| Compound | Symmetry | Theory | Calculated direct band gap [eV] |
|---|---|---|---|
| Zn$_{4}$S$_{3}$Te | Cm | DFT-PBEsol | 0.856 |